V_O + F near the interface of a-La2O3 on a-SiO2, a-La2O3 side of interface 1, d = 6.1 Å; r²SCAN (remark: one site in one model; a nearby site is lower; a lower state of another sort isn't counted; a lower structure may be missing; not checked against measurements); binding energy (positive if bound) relative to interstitial F 5.2 Å into the amorphous La2O3 (Fermi level at the VBM of amorphous La2O3): 2.25 eV